Within r²SCAN, one impact of a neutral 25 eV Ar atom on initially bare Si(100), with buckled dimers (p(2×2)), after adding 10.2 Cl per nm² (incident along the normal, aimed at a point 0.1 Å from the highest atom, which is Cl, on a line that passes 0.10 Å from Cl 1.0 Å above the top and 1.68 Å from Si at the top, slab at 0 K) (remark: not checked against measurements; a longer run might end differently; one trajectory, not a mean) is found to have a lasting energy change (of the relaxed slab and whatever left it, at rest, over the untouched slab and the free projectile) of 3.78 eV.